formula	space group	case	theory	remark	result
CuPt-type In0.5Al0.5P	-	(11-20) facet, 8.0 Å film	GGA-PBEsol	-	conduction band minimum below the vacuum level 4.18 eV
LiSiNO	Pca21	Cd at the Li position (Cd_{Li}), 1 in 8	mBJ	doubtful	net spin magnetization integrated over the cell 1 μ_B
InY5N6	C2/m	-	PET-OMAD-S+D3(BJ) (machine-learned potential)	-	atomic volume 13.7 Å³ per atom
ZrVN2	P-3m1	Ti substituting for Zr, under -4.5% of biaxial strain in the (0001) plane (on the ordered crystal's own axes), 1 in 9	PET-MAD-S 1.6 (machine-learned potential)	-	substitution energy E_sub -1.07 eV
hexagonal diamond Si	P63/mmc	(10-10) facet, 6.6 Å film, hydrogen-capped	revTPSS	-	ionization potential (IP) 4.77 eV
Al6Ni2IrRu3	P4mm	-	SCAN	-	DOS near EF (about ±0.4 eV) 0.353 states/eV per atom
TiSiN2O	Cc	(010) surface, 8.7 Å film	DFT-LDA	-	ionization potential (IP) 5.44 eV
PtNa2C2	P-3m1	(11-20) facet, 4.5 Å film	DFT-LDA	-	conduction band minimum below the vacuum level 2.38 eV